First-principles data

We ran r2SCAN molecular dynamics on the recoil ejection of SiH3 from the surface of Si(110):H (one H per top Si atom) plus 3.2 nm⁻² of extra H (4.1 eV center-of-mass recoil of SiH3 along the outward normal, with its Si atom 0.91 Å below the highest atom and 1 Si-Si bond to the substrate, cell area 1.25 nm², T = 0 K, one trajectory) and found that its normal kinetic energy of SiH3 at 11.77 fs is 3.38 eV, its normal kinetic energy of SiH3 at 22.05 fs is 2.53 eV, its normal kinetic energy of SiH3 at 37.46 fs is 1.56 eV, its normal kinetic energy of SiH3 at 55.54 fs is 0.83 eV and its normal kinetic energy of SiH3 at 79.74 fs is 0.45 eV.